Calculated properties

Q: What does r2SCAN+U give for Fe3O2F2 (space group #51)?
A: The number of 3d electrons per iron atom in filled states is 6.2, the barycentre of the filled part of the Fe 3d band referenced to the valence band edge E_v is -3.79 eV, the number of 2p electrons per oxygen atom in filled states is 5.3, the barycentre of the filled part of the O 2p band referenced to the valence band edge E_v is -4.21 eV, the number of 2p electrons per fluorine atom in filled states is 5.7 and the barycentre of the filled part of the F 2p band referenced to the valence band edge E_v is -6.37 eV.

Q: What does r2SCAN give for La2Mg3Sn2 (space group C2/m)?
A: The number of 5p electrons per tin atom in filled states is 3.6 and the tin 5p band centre (filled states only, Fermi level at zero) is -2.20 eV.

Q: What does r2SCAN give for KAgHfS3 (space group P21/m)?
A: The number of 3p electrons per potassium atom in filled states is 6.0, the barycentre of the filled part of the K 3p band referenced to the valence band edge E_v is -13.87 eV, the number of 4d electrons per silver atom in filled states is 9.7, the barycentre of the filled part of the Ag 4d band referenced to the valence band edge E_v is -4.11 eV, the number of 5d electrons per hafnium atom in filled states is 2.6 and the number of 3p electrons per sulfur atom in filled states is 4.8.

Task: estimate the r2SCAN+rVV10 result for BiAgO2 (space group #11).
Answer: number of 4d electrons per silver atom in filled states 9.7, barycentre of the filled part of the Ag 4d band referenced to the valence band edge E_v -3.16 eV, number of 6s electrons per bismuth atom in filled states 1.7, barycentre of the filled part of the Bi 6s band referenced to the valence band edge E_v -8.64 eV, number of 6p electrons per bismuth atom in filled states 1.4 and barycentre of the filled part of the Bi 6p band referenced to the valence band edge E_v -3.84 eV